DFT results

Calculations on the initial uptake of bis(ethylcyclopentadienyl)ruthenium after the inhibitor N,N-dimethylaniline (100 Pa; a full layer wherever it stays) on bare Ru(0001) surface versus a methylated amorphous SiO2 surface used to model SiOCH, with 2.8 Si-CH3 and 1.4 OH per nm² (10 Pa precursor partial pressure) with transition-state theory on optB88-vdW//r²SCAN+rVV10 (no better than guessing on published processes) (remark: r2SCAN+rVV10 missed its lab check on sticking probabilities; first steps on ideal surfaces, not a film's selectivity; one patch of a glass that a learned potential made; the limits are for a further step that takes 1 s or no time; the slab may have a lower form; this approach missed its lab check on selectivity; uptake on Ru(0001) is rough; uptake on SiOCH may be too high) yield a lower limit of the common logarithm of the Ru(0001)-to-SiOCH uptake-rate ratio at 150 °C of 2.2 and an upper bound of log_10(r_Ru(0001)/r_SiOCH), r = uptake rate, at 150 °C of 5.9.